Simulation summary

Al₄(P₂S₆)₃ (C2), V_P defect, 4c site (0.19, 0.19, 0.17); r2SCAN+rVV10 with HSE06 band edges (remark: further charges may be stable); ZPL energy for hole capture by the 0 charge state 1.70 eV; reorganization energy for hole capture by the q = 0 defect 0.87 eV; ⟨ħω⟩ (h⁺ capture, initial q = 0) 26 meV; Huang–Rhys factor (lower bound) for hole capture in the 0 charge state 33.5; classical hole capture barrier (q = 0) 0.20 eV; luminescence band maximum for radiative capture of a hole by the defect with charge 0 0.83 eV
K₂Te₃ (Pnma), (100)-oriented surface, Te-terminated, with K₂Te beneath; r2SCAN+rVV10; occupied surface-state energy relative to the VBM 0.20 eV; average surface stress (f_xx + f_yy)/2 (positive in tension) 0.0 N/m